First-principles data

gallium zinc oxide (amorphous, 2 Ga per 1 Zn), Ga atom (neighbours O at 1.84, 1.89, 1.91 and 1.94 Å; nearest metal Zn at 2.98 Å; 4.87 Å from the defect) at an O vacancy (charge +1; the missing O was bonded to 2 Ga and 1 Zn; nearest metals Ga at 1.9 Å, Zn at 2.5 Å, Zn at 2.9 Å, Ga at 3.2 Å and Ga at 3.5 Å) by r²SCAN (remark: not checked against measurements; a learned potential made the glass; this method's Ga and In couplings were 30 to 70% too small in two measured radicals; the isotropic part lacks core polarization; this form is never the stable one in HSE06) => ⁶⁹Ga isotropic hyperfine coupling constant 64.6 MHz, principal ⁶⁹Ga hyperfine coupling constant of smallest magnitude 62.2 MHz, ⁶⁹Ga hyperfine tensor eigenvalue of second-largest magnitude 62.6 MHz, largest-magnitude principal component of the gallium-69 hyperfine interaction 68.9 MHz
amorphous In-Ga-Zn oxide (In:Ga:Zn = 2:1:2), In atom (bonded to 6 O at 2.04 to 2.24 Å), defect-free, quenched sample 6 by LAK on r²SCAN geometries (remark: such values missed their lab check, which had only other elements; a learned potential made the glass) => C_Q (e²qQ/h) of ¹¹⁵In -206 MHz